- Ir2Ni (Pnma), (001) face, 15.8 Å film: r²SCAN theoretical band gap E_g 0.0 eV
- Br2HTl, film with its surfaces parallel to the (100) planes, about 7 Å thick (on the ordered crystal's own axes), with Cl for the outermost Br: HISS+SOC theoretical band gap E_g 3.7 eV
- GaScY (P4/nmm), (100) face, 6.4 Å film: HSEsol theoretical band gap E_g 0.0 eV
- Ru3Ta2 (I4/mmm), (110) face, 4.5 Å film: LDA theoretical band gap E_g 0.0 eV
- Cr3RuV4 (Pmmm): PBEsol+DMFT theoretical band gap E_g 0.0 eV
- IrSn4, film with its surfaces parallel to the (100) planes, about 13 Å thick, with Ga for the outermost Sn: MVS theoretical band gap E_g 0.0 eV
- Ga4MoRh5 (P4/mmm), (110) face, 8.1 Å film: PBEsol theoretical band gap E_g 0.0 eV
- AlAuTi, film with its surfaces parallel to the (11-20) planes, about 9 Å thick, with In for the outermost Al: HSE06 theoretical band gap E_g 0.0 eV
- RuAgAuO5 (Imm2): TPSSh theoretical band gap E_g 1.3 eV
- PScTi (P4/nmm), (100) face, 13.0 Å film: HSEsol theoretical band gap E_g 0.0 eV
- AgLaOSe (P4/nmm): TASK theoretical band gap E_g 2.2 eV
- Al3FeSn2Y3 (P-62m), (10-10) face, 12.4 Å film: r²SCAN theoretical band gap E_g 0.0 eV
- spodumene (AlLiO6Si2), (001) face, 7.4 Å film: r²SCAN theoretical band gap E_g 3.8 eV
- Cu2Ti, film with its surfaces parallel to the (10-10) planes, about 7 Å thick, with Ir for the outermost Cu: r²SCAN theoretical band gap E_g 0.0 eV
- HfS4Ti (P21), (100) face, 17.4 Å film: HSE06 theoretical band gap E_g 1.3 eV
- PtS3SnTe (P1): HSE06 theoretical band gap E_g 0.9 eV
- Rb2S4ScY (P-3m1), (11-20) face, 7.8 Å film: HSE06 theoretical band gap E_g 3.3 eV
- LiNaO2Zn (C2/m), (100) face, 5.3 Å film: LDA theoretical band gap E_g 1.9 eV
- B2CoMn (Pmc21): HSE06 theoretical band gap E_g 0.0 eV
- AcLa (P4/mmm): PBEsol theoretical band gap E_g 0.0 eV
- BrRhTe (P3m1): GW (G₀W₀@r2SCAN) theoretical band gap E_g 1.6 eV
- C6Ta5W (C2/m): HSE06 theoretical band gap E_g 0.0 eV
- elpasolite Cs2NaLaBr6 (Fm-3m): HSE06@PBE theoretical band gap E_g 5.6 eV
- InNZr2 (R-3m), (11-20) face, 8.1 Å film: r2SCAN+SOC theoretical band gap E_g 0.0 eV